With r2SCAN, we obtain for Cu2Cr3SbSe8 (No. 166) a total magnetic moment per atom of 0.60 μB/atom.
With PBEsol, we obtain for Na4Ba5Pd5 (No. 6) a density ρ of 4.79 g/cm³ and an electronic density of states at the Fermi level N(E_F) of 0.43 per eV per atom.
With PBE, we obtain for Ti7O6N3 (P-6) (no spin) a bulk modulus B of 223 GPa.
Calculations on Ba3BeZr6Cl18 (No. 167) with r2SCAN+rVV10 yield a computed bandgap energy of 1.20 eV.